Mg4In2Ga in Cmcm, no. 63 by r²SCAN -> electron occupation of the 4p subshell per gallium atom 3.1, normalized first moment of the occupied Ga 4p projected density of states about E_F -2.29 eV
Rb3Y2ScS6 in C2/m by r2SCAN+rVV10 -> electron occupation of the 4p subshell per rubidium atom 6.0, DOS-weighted average of E − E_VBM over occupied Rb 4p states -10.28 eV, electron occupation of the 4d subshell per yttrium atom 1.7, electron occupation of the 3d subshell per scandium atom 1.5, electron occupation of the 3p subshell per sulfur atom 5.0, DOS-weighted average of E − E_VBM over occupied S 3p states -1.52 eV
Cs6Po2Se in Immm, no. 71 by r2SCAN+rVV10 -> electron occupation of the 5p subshell per cesium atom 6.0, DOS-weighted average of E − E_VBM over occupied Cs 5p states -8.66 eV, electron occupation of the 6p subshell per polonium atom 5.3, DOS-weighted average of E − E_VBM over occupied Po 6p states -0.27 eV, electron occupation of the 4p subshell per selenium atom 5.4, DOS-weighted average of E − E_VBM over occupied Se 4p states -0.42 eV
Y6Co2Te in Immm, no. 71 by r²SCAN -> electron occupation of the 4d subshell per yttrium atom 2.1, normalized first moment of the occupied Y 4d projected density of states about E_F -1.56 eV, electron occupation of the 3d subshell per cobalt atom 7.9, normalized first moment of the occupied Co 3d projected density of states about E_F -1.88 eV, electron occupation of the 5s subshell per tellurium atom 1.7, normalized first moment of the occupied Te 5s projected density of states about E_F -12.77 eV
Ca2ScGaSe5 in Cmc2_1, no. 36 by r²SCAN -> electron occupation of the 3d subshell per scandium atom 1.6, electron occupation of the 4s subshell per gallium atom 1.0, DOS-weighted average of E − E_VBM over occupied Ga 4s states -7.37 eV, electron occupation of the 4p subshell per gallium atom 1.8, electron occupation of the 4p subshell per selenium atom 4.9, DOS-weighted average of E − E_VBM over occupied Se 4p states -2.06 eV
Mg6CoSn2 in P-62m by r²SCAN -> electron occupation of the 3d subshell per cobalt atom 8.2, normalized first moment of the occupied Co 3d projected density of states about E_F -1.42 eV, electron occupation of the 5s subshell per tin atom 1.8, normalized first moment of the occupied Sn 5s projected density of states about E_F -7.27 eV, electron occupation of the 5p subshell per tin atom 3.9, normalized first moment of the occupied Sn 5p projected density of states about E_F -2.58 eV
C22H20N6NiS4 in P-1, no. 2 by r2SCAN+rVV10 -> electron occupation of the 1s subshell per hydrogen atom 0.6, DOS-weighted average of E − E_VBM over occupied H 1s states -6.91 eV, electron occupation of the 3p subshell per sulfur atom 4.3, DOS-weighted average of E − E_VBM over occupied S 3p states -3.54 eV
Rb2Np3ZrO12 in R-3m, no. 166 by r2SCAN+U -> electron occupation of the 4p subshell per rubidium atom 6.0, DOS-weighted average of E − E_VBM over occupied Rb 4p states -9.44 eV, electron occupation of the 6d subshell per neptunium atom 1.6, DOS-weighted average of E − E_VBM over occupied Np 6d states -3.09 eV, electron occupation of the 5f subshell per neptunium atom 3.5, DOS-weighted average of E − E_VBM over occupied Np 5f states -1.31 eV
K2CdZrSe4 in P2/m, no. 10 by r2SCAN+rVV10 -> electron occupation of the 3p subshell per potassium atom 6.0, DOS-weighted average of E − E_VBM over occupied K 3p states -13.86 eV, electron occupation of the 4d subshell per cadmium atom 10, DOS-weighted average of E − E_VBM over occupied Cd 4d states -8.07 eV, electron occupation of the 4d subshell per zirconium atom 2.5, electron occupation of the 4p subshell per selenium atom 5.0
Ac5Os2O12 in C2/m, no. 12 by r²SCAN -> electron occupation of the 2p subshell per oxygen atom 4.7, DOS-weighted average of E − E_VBM over occupied O 2p states -3.76 eV
Mg4AgAu3 in R-3m, no. 166 by r²SCAN -> electron occupation of the 4d subshell per silver atom 9.9, normalized first moment of the occupied Ag 4d projected density of states about E_F -5.41 eV, electron occupation of the 5d subshell per gold atom 9.8, normalized first moment of the occupied Au 5d projected density of states about E_F -5.09 eV
C2H4K2N8O2 in P21/c by r2SCAN+rVV10 -> electron occupation of the 3p subshell per potassium atom 6.0, DOS-weighted average of E − E_VBM over occupied K 3p states -11.31 eV, electron occupation of the 2p subshell per carbon atom 2.5, DOS-weighted average of E − E_VBM over occupied C 2p states -5.83 eV, electron occupation of the 2p subshell per oxygen atom 5.1, DOS-weighted average of E − E_VBM over occupied O 2p states -3.17 eV
BaAsS2 in C2 by r2SCAN+rVV10 -> electron occupation of the 5p subshell per barium atom 6.0, DOS-weighted average of E − E_VBM over occupied Ba 5p states -12.61 eV, electron occupation of the 4s subshell per arsenic atom 1.7, DOS-weighted average of E − E_VBM over occupied As 4s states -10.54 eV, electron occupation of the 4p subshell per arsenic atom 3.1, electron occupation of the 3p subshell per sulfur atom 4.9
Pb2SbBr in R-3m, no. 166 by r2SCAN+rVV10 -> electron occupation of the 6s subshell per lead atom 1.9, normalized first moment of the occupied Pb 6s projected density of states about E_F -8.60 eV, electron occupation of the 6p subshell per lead atom 1.8, electron occupation of the 5s subshell per antimony atom 1.6, normalized first moment of the occupied Sb 5s projected density of states about E_F -9.49 eV, electron occupation of the 5p subshell per antimony atom 3.6
Zn3GaAl3 in P6_3/m, no. 176 by r²SCAN -> electron occupation of the 3p subshell per aluminum atom 2.4, normalized first moment of the occupied Al 3p projected density of states about E_F -4.65 eV
Sr2Ir4ZnSn3 in P-4m2, no. 115 by r²SCAN -> electron occupation of the 5d subshell per iridium atom 8.4, normalized first moment of the occupied Ir 5d projected density of states about E_F -2.38 eV, electron occupation of the 3d subshell per zinc atom 10, normalized first moment of the occupied Zn 3d projected density of states about E_F -7.07 eV, electron occupation of the 5s subshell per tin atom 1.5, normalized first moment of the occupied Sn 5s projected density of states about E_F -8.12 eV
Sr2Ni4SnGe3 in P-4m2 by r²SCAN -> electron occupation of the 4s subshell per germanium atom 1.6, normalized first moment of the occupied Ge 4s projected density of states about E_F -8.78 eV, electron occupation of the 4p subshell per germanium atom 3.3, normalized first moment of the occupied Ge 4p projected density of states about E_F -3.02 eV
La2I5 in P21/m by r2SCAN+rVV10 -> electron occupation of the 5d subshell per lanthanum atom 1.9, electron occupation of the 4f subshell per lanthanum atom 0.2, DOS-weighted average of E − E_VBM over occupied La 4f states -2.59 eV, electron occupation of the 5p subshell per iodine atom 5.2, DOS-weighted average of E − E_VBM over occupied I 5p states -3.70 eV
YbMgAu in Pnma, no. 62 by r²SCAN -> electron occupation of the 5d subshell per ytterbium atom 2.1, normalized first moment of the occupied Yb 5d projected density of states about E_F -2.80 eV, electron occupation of the 4f subshell per ytterbium atom 13.8, normalized first moment of the occupied Yb 4f projected density of states about E_F -0.33 eV, electron occupation of the 5d subshell per gold atom 9.7, normalized first moment of the occupied Au 5d projected density of states about E_F -5.18 eV
Ba4FeTi2O10 in Cmce, no. 64 by r2SCAN+U -> electron occupation of the 2p subshell per oxygen atom 5.1, DOS-weighted average of E − E_VBM over occupied O 2p states -2.27 eV
Mg2TiRh4Sn in P4/mmm by r²SCAN -> electron occupation of the 3d subshell per titanium atom 2.7, normalized first moment of the occupied Ti 3d projected density of states about E_F -2.92 eV, electron occupation of the 4d subshell per rhodium atom 8.6, normalized first moment of the occupied Rh 4d projected density of states about E_F -2.98 eV, electron occupation of the 5s subshell per tin atom 1.3, normalized first moment of the occupied Sn 5s projected density of states about E_F -8.93 eV
In2SiTe in I-42d by r2SCAN+rVV10 -> electron occupation of the 5s subshell per indium atom 1.1, DOS-weighted average of E − E_VBM over occupied In 5s states -5.67 eV, electron occupation of the 5p subshell per indium atom 1.7, electron occupation of the 3p subshell per silicon atom 3.0, DOS-weighted average of E − E_VBM over occupied Si 3p states -2.27 eV, electron occupation of the 5s subshell per tellurium atom 1.7
C11H18O3S2 in P2_1, no. 4 by r2SCAN+rVV10 -> electron occupation of the 2p subshell per carbon atom 2.8, DOS-weighted average of E − E_VBM over occupied C 2p states -5.56 eV, electron occupation of the 1s subshell per hydrogen atom 0.7, DOS-weighted average of E − E_VBM over occupied H 1s states -5.59 eV, electron occupation of the 2p subshell per oxygen atom 4.5, DOS-weighted average of E − E_VBM over occupied O 2p states -4.18 eV
BaGeSe3 in P2_1/c, no. 14 by r2SCAN+rVV10 -> electron occupation of the 5p subshell per barium atom 6.0, DOS-weighted average of E − E_VBM over occupied Ba 5p states -12.36 eV, electron occupation of the 4s subshell per germanium atom 1.3, DOS-weighted average of E − E_VBM over occupied Ge 4s states -9.30 eV, electron occupation of the 4p subshell per germanium atom 2.3, electron occupation of the 4p subshell per selenium atom 4.7
K3FeAs2 in Ibam, no. 72 by r2SCAN+rVV10 -> electron occupation of the 4p subshell per arsenic atom 4.5, DOS-weighted average of E − E_VBM over occupied As 4p states -1.80 eV
CaLaMnSnO6 in P1, no. 1 by r2SCAN+U -> electron occupation of the 5s subshell per tin atom 0.6, DOS-weighted average of E − E_VBM over occupied Sn 5s states -7.64 eV, electron occupation of the 5p subshell per tin atom 0.9, DOS-weighted average of E − E_VBM over occupied Sn 5p states -5.00 eV, electron occupation of the 2p subshell per oxygen atom 5.1, DOS-weighted average of E − E_VBM over occupied O 2p states -3.17 eV
Na3Y3ThTe8 in R-3m, no. 166 by r2SCAN+rVV10 -> electron occupation of the 5p subshell per tellurium atom 4.7, DOS-weighted average of E − E_VBM over occupied Te 5p states -1.67 eV
La3Bi2Se in P-3m1 by r2SCAN+rVV10 -> electron occupation of the 5d subshell per lanthanum atom 2.0, electron occupation of the 4f subshell per lanthanum atom 0.2, normalized first moment of the occupied La 4f projected density of states about E_F -1.81 eV, electron occupation of the 6s subshell per bismuth atom 1.6, normalized first moment of the occupied Bi 6s projected density of states about E_F -10.67 eV, electron occupation of the 6p subshell per bismuth atom 3.7
Ba2Au5Ge in Imm2 by r²SCAN -> electron occupation of the 5p subshell per barium atom 6.0, normalized first moment of the occupied Ba 5p projected density of states about E_F -14.20 eV, electron occupation of the 5d subshell per gold atom 9.8, normalized first moment of the occupied Au 5d projected density of states about E_F -4.65 eV, electron occupation of the 4s subshell per germanium atom 1.7, normalized first moment of the occupied Ge 4s projected density of states about E_F -9.00 eV
Sr6RhPd in Amm2, no. 38 by r2SCAN+rVV10 -> electron occupation of the 4d subshell per rhodium atom 9.1, normalized first moment of the occupied Rh 4d projected density of states about E_F -1.56 eV, electron occupation of the 4d subshell per palladium atom 9.7, normalized first moment of the occupied Pd 4d projected density of states about E_F -2.77 eV
Co3Te8 in R-3 by r²SCAN -> electron occupation of the 3d subshell per cobalt atom 7.9, normalized first moment of the occupied Co 3d projected density of states about E_F -1.86 eV, electron occupation of the 5s subshell per tellurium atom 1.9, normalized first moment of the occupied Te 5s projected density of states about E_F -11.70 eV, electron occupation of the 5p subshell per tellurium atom 4.1, normalized first moment of the occupied Te 5p projected density of states about E_F -3.52 eV
CaI2·8H2O in P-1, no. 2 by r2SCAN+rVV10 -> electron occupation of the 2p subshell per oxygen atom 5.0, DOS-weighted average of E − E_VBM over occupied O 2p states -4.75 eV, electron occupation of the 1s subshell per hydrogen atom 0.4, DOS-weighted average of E − E_VBM over occupied H 1s states -7.58 eV, electron occupation of the 5p subshell per iodine atom 5.6, DOS-weighted average of E − E_VBM over occupied I 5p states -0.56 eV